Calculations on a parallel-plate capacitor of wurtzite-type Al0.67Sc0.33N(0001) with both Al(111) plates grounded (8 cation planes thick, ordered alloy with zigzag chains of the rarer cation, fcc Al strained to fit the film, abrupt single-domain model, with 1/3 O added for each outermost cation at its top interface, polarized away from the top interface) with r2SCAN+rVV10 (remark: the same calculation in HSE06 missed its lab check; an electrode reconstructed) yield an electron SBH at the interface on the tail side of the polarization vector of 1.91 eV, an n-type SBH (polarization into the interface) of 1.02 eV, a hole barrier height for polarization directed away from the interface of 1.15 eV and a hole Schottky barrier height with polarization pointing toward the interface of 2.04 eV.

With PBEsol in Quantum ESPRESSO on r2SCAN+rVV10 geometries, we obtain for a short-circuited TaN(111)/Al0.67Sc0.33N(0001)/TaN(111) capacitor with a wurtzite film and N-terminated electrodes (t_FE = 8 cation layers, ordered alloy (minority-cation zigzag chains), B1-TaN strained to match the FE, single domain, abrupt electrode/FE interfaces) (remark: the same calculation in HSE06 missed its lab check; the electrode is strained by up to 5.4%; an electrode reconstructed) an electron SBH at the interface on the tail side of the polarization vector of 1.14 eV, an n-type SBH (polarization into the interface) of 1.07 eV, a hole barrier height for polarization directed away from the interface of 1.72 eV and a hole Schottky barrier height with polarization pointing toward the interface of 1.79 eV.

Calculations on the Ru/o-Hf0.5Zr0.5O2/Ru stack in short circuit ((111)-oriented Pca2_1 film, (0001)-oriented metal) (6 cation planes thick, ordered alloy, hcp Ru strained to fit the film, abrupt single-domain model, polarization counted from cubic fluorite, with Nb in place of all the outermost cations and 1/2 O added for each outermost cation at its top interface, polarized away from the top interface) with HSE06 band edges on the r2SCAN+rVV10 line-up (remark: this method missed its lab check) yield an electron SBH at the interface on the tail side of the polarization vector of 1.80 eV, an n-type SBH (polarization into the interface) of 2.46 eV, a hole barrier height for polarization directed away from the interface of 3.92 eV and a hole Schottky barrier height with polarization pointing toward the interface of 3.27 eV.

Calculations on a short-circuited TiC(111)/Al0.67Sc0.33N(0001)/TiC(111) capacitor with a wurtzite film and Ti-terminated electrodes (t_FE = 8 cation layers, ordered alloy (minority-cation zigzag chains), B1-TiC strained to match the FE, single domain, abrupt electrode/FE interfaces) with r2SCAN+rVV10 (remark: the same calculation in HSE06 missed its lab check; the electrode is strained by up to 7.1%; a band edge is near the Fermi level in r2SCAN+rVV10, so carriers may spill into the film) yield an electron SBH at the interface on the tail side of the polarization vector of 0.66 eV, an n-type SBH (polarization into the interface) of 0.20 eV, a hole barrier height for polarization directed away from the interface of 2.55 eV and a hole Schottky barrier height with polarization pointing toward the interface of 3.01 eV.

Calculations on a parallel-plate capacitor of wurtzite-type AlN(0001) with both Pt(111) plates grounded (10 cation layers thick, fcc Pt strained to match the film, abrupt interfaces, single domain) with TASK on r2SCAN+rVV10 geometries (remark: the same calculation in HSE06 missed its lab check; an electrode reconstructed) yield an electron SBH at the interface on the tail side of the polarization vector of 4.37 eV, an n-type SBH (polarization into the interface) of 4.43 eV, a hole barrier height for polarization directed away from the interface of 1.64 eV and a hole Schottky barrier height with polarization pointing toward the interface of 1.59 eV.

Calculations on the W/o-Hf0.5Zr0.5O2/W stack in short circuit ((001)-oriented Pca2_1 film, (110)-oriented metal) (8 cation planes thick, ordered alloy, bcc W strained to fit the film, abrupt single-domain model, polarization counted from cubic fluorite, with Ti in place of all the outermost cations at its top interface, polarized away from the top interface) with r2SCAN+rVV10 (remark: the same calculation in HSE06 missed its lab check) yield an electron SBH at the interface on the tail side of the polarization vector of 1.81 eV, an n-type SBH (polarization into the interface) of 1.97 eV, a hole barrier height for polarization directed away from the interface of 2.84 eV and a hole Schottky barrier height with polarization pointing toward the interface of 2.67 eV.

With RPBE on r2SCAN+rVV10 geometries, we obtain for a shorted SrVO3(001)/BaTiO3(001)/SrVO3(001) MFM stack (tetragonal P4mm ferroelectric, SrO electrode termination) (17 cation planes with TiO2 outermost, SrVO3 (Pm-3m perovskite) strained to the film's in-plane cell, sharp-interface monodomain model) (remark: the same calculation in HSE06 missed its lab check; sensitive to spin; carriers spilled into the film in r2SCAN+rVV10, so barriers and fields reflect a pinned band edge, not the interface) an electron SBH at the interface on the tail side of the polarization vector of 0.31 eV, an n-type SBH (polarization into the interface) of -0.25 eV, a hole barrier height for polarization directed away from the interface of 1.59 eV and a hole Schottky barrier height with polarization pointing toward the interface of 2.15 eV.

Calculations on a shorted SrRuO3(001)/BaTiO3(001)/SrRuO3(001) MFM stack (tetragonal P4mm ferroelectric, RuO2 electrode termination) (25 cation planes with BaO outermost, SrRuO3 (Pm-3m perovskite) strained to the film's in-plane cell, sharp-interface monodomain model) with PBEsol on r2SCAN+rVV10 geometries (remark: the same calculation in HSE06 missed its lab check; sensitive to spin; a band edge is near the Fermi level in r2SCAN+rVV10, so carriers may spill into the film) yield an electron SBH at the interface on the tail side of the polarization vector of 0.84 eV, an n-type SBH (polarization into the interface) of 0.02 eV, a hole barrier height for polarization directed away from the interface of 0.97 eV and a hole Schottky barrier height with polarization pointing toward the interface of 1.79 eV.

With HSE06 band edges on the r2SCAN+rVV10 line-up, we obtain for a short-circuited TiC(111)/Hf0.5Zr0.5O2(001)/TiC(111) capacitor with a polar Pca2_1 film and Ti-terminated electrodes (film thickness 8 cation planes, ordered cation arrangement, misfit strain taken up by rock-salt TiC, sharp interfaces, no domain walls, P measured from cubic fluorite) (remark: this method missed its lab check; the film became distorted at an interface) an electron SBH at the interface on the tail side of the polarization vector of 1.16 eV, an n-type SBH (polarization into the interface) of 0.89 eV, a hole barrier height for polarization directed away from the interface of 4.58 eV and a hole Schottky barrier height with polarization pointing toward the interface of 4.84 eV.

With HSE06 band edges on the r2SCAN+rVV10 line-up, we obtain for a short-circuited TiN(111)/Hf0.5Zr0.5O2(001)/TiN(111) capacitor with a polar Pca2_1 film and Ti-terminated electrodes (8 cation planes thick, ordered alloy, rock-salt TiN strained to fit the film, abrupt single-domain model, polarization counted from cubic fluorite, with 1/6 O removed for each outermost cation at its top interface, polarized away from the top interface) (remark: this method missed its lab check; the film became distorted at an interface) an electron SBH at the interface on the tail side of the polarization vector of 1.24 eV, an n-type SBH (polarization into the interface) of 0.93 eV, a hole barrier height for polarization directed away from the interface of 4.50 eV and a hole Schottky barrier height with polarization pointing toward the interface of 4.81 eV.

Calculations on a shorted capacitor of tetragonal (P4mm) KNbO3 (001) between MoO2-ended SrMoO3(001) electrodes (17 cation planes thick, ending in KO, cubic perovskite SrMoO3 strained to fit the film, abrupt single-domain model) with r2SCAN+rVV10 (remark: the same calculation in HSE06 missed its lab check; sensitive to the k-mesh; carriers spilled into the film in r2SCAN+rVV10, so barriers and fields reflect a pinned band edge, not the interface) yield an electron SBH at the interface on the tail side of the polarization vector of 0.03 eV, an n-type SBH (polarization into the interface) of -0.44 eV, a hole barrier height for polarization directed away from the interface of 1.94 eV and a hole Schottky barrier height with polarization pointing toward the interface of 2.42 eV.

Calculations on a wurtzite-phase GaN(0001) film with top and bottom MoSi2(110) electrodes shorted together (8 cation planes thick, tetragonal MoSi2 strained to fit the film, single domain) with PBEsol on r2SCAN+rVV10 geometries (remark: the same calculation in HSE06 missed its lab check; the electrode is strained by up to 5.8%; an electrode reconstructed; an interface reacted; in GaN, electron barriers came out too high and hole barriers too low) yield an electron SBH at the interface on the tail side of the polarization vector of 0.49 eV, an n-type SBH (polarization into the interface) of 1.07 eV, a hole barrier height for polarization directed away from the interface of 1.40 eV and a hole Schottky barrier height with polarization pointing toward the interface of 0.83 eV.

With RPBE on r2SCAN+rVV10 geometries, we obtain for a short-circuited capacitor of tetragonal P4mm KNbO3(001) with Ir-terminated IrAl(001) electrodes (KO-terminated film of 17 cation planes, IrAl electrodes (CsCl structure) coherently strained to the film, sharp interfaces, monodomain) (remark: the same calculation in HSE06 missed its lab check; the electrode is strained by up to 6.1%; sensitive to the k-mesh; carriers spilled into the film in r2SCAN+rVV10, so barriers and fields reflect a pinned band edge, not the interface) an electron SBH at the interface on the tail side of the polarization vector of 0.39 eV, an n-type SBH (polarization into the interface) of -0.33 eV, a hole barrier height for polarization directed away from the interface of 1.25 eV and a hole Schottky barrier height with polarization pointing toward the interface of 1.96 eV.

With PBEsol on r2SCAN+rVV10 geometries, we obtain for a metal-ferroelectric-metal stack of (001)-oriented P4mm PbTiO3 and Pt(001) electrodes at zero bias (17 cation planes thick, ending in PbO, fcc Pt strained to fit the film, single domain, with Ba in place of all the outermost cations at its top interface, polarized toward the top interface) (remark: the same calculation in HSE06 missed its lab check; carriers spilled into the film in r2SCAN+rVV10, so barriers and fields reflect a pinned band edge, not the interface) an electron SBH at the interface on the tail side of the polarization vector of 0.98 eV, an n-type SBH (polarization into the interface) of -0.14 eV, a hole barrier height for polarization directed away from the interface of 0.67 eV and a hole Schottky barrier height with polarization pointing toward the interface of 1.78 eV.

With TASK on r2SCAN+rVV10 geometries, we obtain for a metal-ferroelectric-metal stack of (001)-oriented P4mm KNbO3 and Ir(001) electrodes at zero bias (17 cation planes thick, ending in KO, fcc Ir strained to fit the film, abrupt single-domain model) (remark: the same calculation in HSE06 missed its lab check; carriers spilled into the film in r2SCAN+rVV10, so barriers and fields reflect a pinned band edge, not the interface) an electron SBH at the interface on the tail side of the polarization vector of 0.72 eV, an n-type SBH (polarization into the interface) of 0.10 eV, a hole barrier height for polarization directed away from the interface of 1.72 eV and a hole Schottky barrier height with polarization pointing toward the interface of 2.34 eV.

With PBEsol with a finer k-mesh on r2SCAN+rVV10 geometries, we obtain for a shorted SrRuO3(001)/PbTiO3(001)/SrRuO3(001) MFM stack (tetragonal P4mm ferroelectric, RuO2 electrode termination) (17 cation planes with PbO outermost, SrRuO3 (Pm-3m perovskite) strained to the film's in-plane cell, sharp-interface monodomain model) (remark: the same calculation in HSE06 missed its lab check; a band edge is near the Fermi level in r2SCAN+rVV10, so carriers may spill into the film) an electron SBH at the interface on the tail side of the polarization vector of 1.03 eV, an n-type SBH (polarization into the interface) of -0.09 eV, a hole barrier height for polarization directed away from the interface of 0.61 eV and a hole Schottky barrier height with polarization pointing toward the interface of 1.73 eV.

With TASK on r2SCAN+rVV10 geometries, we obtain for a shorted capacitor of wurtzite Al0.67Sc0.33N (0001) on Pt(111) and under Al(111) (8 cation planes thick, ordered alloy with zigzag chains of the rarer cation, fcc Pt and fcc Al strained to fit the film, abrupt single-domain model, polarized toward the top interface) (remark: the same calculation in HSE06 missed its lab check) an electron SBH at the interface on the tail side of the polarization vector of 2.21 eV, an n-type SBH (polarization into the interface) of 1.41 eV, a hole barrier height for polarization directed away from the interface of 1.54 eV and a hole Schottky barrier height with polarization pointing toward the interface of 2.34 eV.

With PBEsol with a finer k-mesh on r2SCAN+rVV10 geometries, we obtain for a shorted capacitor of polar (Pca21) Hf0.5Zr0.5O2 (111) between Ti(0001) electrodes (6 cation planes thick, ordered alloy, hcp Ti strained to fit the film, abrupt single-domain model, polarization counted from cubic fluorite) (remark: the same calculation in HSE06 missed its lab check; the electrode is strained by up to 7.9%; an electrode reconstructed) an electron SBH at the interface on the tail side of the polarization vector of 0.85 eV, an n-type SBH (polarization into the interface) of 0.95 eV, a hole barrier height for polarization directed away from the interface of 3.15 eV and a hole Schottky barrier height with polarization pointing toward the interface of 3.05 eV.

With RPBE on r2SCAN+rVV10 geometries, we obtain for a parallel-plate capacitor of wurtzite-type Al0.67Sc0.33N(0001) with both Pt(001) plates grounded (single-domain ordered-alloy slab with 8 cation planes, minority cations forming zigzag chains, fcc platinum strained to fit the slab, atomically abrupt interfaces) (remark: the same calculation in HSE06 missed its lab check; the electrode is strained by up to 5.8%) an electron SBH at the interface on the tail side of the polarization vector of 1.61 eV, an n-type SBH (polarization into the interface) of 1.80 eV, a hole barrier height for polarization directed away from the interface of 1.23 eV and a hole Schottky barrier height with polarization pointing toward the interface of 1.05 eV.

With PBEsol on r2SCAN+rVV10 geometries, we obtain for a shorted capacitor of polar (Pca21) ZrO2 (111) between N-ended WN(0001) electrodes (6 cation planes thick, NiAs-type WN strained to fit the film, abrupt single-domain model, polarization counted from cubic fluorite) (remark: the same calculation in HSE06 missed its lab check; an electrode reconstructed) an electron SBH at the interface on the tail side of the polarization vector of 3.15 eV, an n-type SBH (polarization into the interface) of 2.34 eV, a hole barrier height for polarization directed away from the interface of 0.58 eV and a hole Schottky barrier height with polarization pointing toward the interface of 1.39 eV.

With PBEsol on r2SCAN+rVV10 geometries, we obtain for the Mo/o-Hf0.5Zr0.5O2/Mo stack in short circuit ((001)-oriented Pca2_1 film, (110)-oriented metal) (bcc molybdenum constrained to the film's in-plane cell, ordered alloy 8 cationic layers thick, one domain, sharp interfaces, 1/6 surplus oxygen per outer-layer cation on the top-electrode side, polarization defined against cubic fluorite and pointing away from that side) (remark: the same calculation in HSE06 missed its lab check) an electron SBH at the interface on the tail side of the polarization vector of 1.22 eV, an n-type SBH (polarization into the interface) of 1.29 eV, a hole barrier height for polarization directed away from the interface of 2.81 eV and a hole Schottky barrier height with polarization pointing toward the interface of 2.74 eV.

With PBEsol on r2SCAN+rVV10 geometries, we obtain for a shorted capacitor of tetragonal (P4mm) BaTiO3 (001) between Ni-ended NiAl(001) electrodes (17 cation planes thick, ending in TiO2, CsCl-type NiAl strained to fit the film, abrupt single-domain model) (remark: the same calculation in HSE06 missed its lab check; carriers spilled into the film in r2SCAN+rVV10, so barriers and fields reflect a pinned band edge, not the interface) an electron SBH at the interface on the tail side of the polarization vector of 0.04 eV, an n-type SBH (polarization into the interface) of -0.27 eV, a hole barrier height for polarization directed away from the interface of 1.77 eV and a hole Schottky barrier height with polarization pointing toward the interface of 2.08 eV.

With PBEsol with a finer k-mesh on r2SCAN+rVV10 geometries, we obtain for the short-circuited CoSi2/o-Hf0.5Zr0.5O2/CoSi2 heterostructure (polar Pca2_1 phase, Si-terminated electrodes, all layers (001)-oriented) (abrupt-interface monodomain model, ordered alloy, film thickness of 8 cation sheets, CoSi2 in the fluorite structure epitaxially strained to the film, P vs. cubic fluorite) (remark: the same calculation in HSE06 missed its lab check; the electrode is strained by up to 5.1%) an electron SBH at the interface on the tail side of the polarization vector of 1.31 eV, an n-type SBH (polarization into the interface) of 1.24 eV, a hole barrier height for polarization directed away from the interface of 2.71 eV and a hole Schottky barrier height with polarization pointing toward the interface of 2.78 eV.

With HSE06 band edges on the r2SCAN+rVV10 line-up, we obtain for a short-circuited NbN(111)/Hf0.5Zr0.5O2(001)/NbN(111) capacitor with a polar Pca2_1 film and N-terminated electrodes (film thickness 8 cation planes, ordered cation arrangement, misfit strain taken up by rock-salt NbN, sharp interfaces, no domain walls, P measured from cubic fluorite) (remark: this method missed its lab check; an electrode reconstructed) an electron SBH at the interface on the tail side of the polarization vector of 2.48 eV, an n-type SBH (polarization into the interface) of 3.90 eV, a hole barrier height for polarization directed away from the interface of 3.37 eV and a hole Schottky barrier height with polarization pointing toward the interface of 1.95 eV.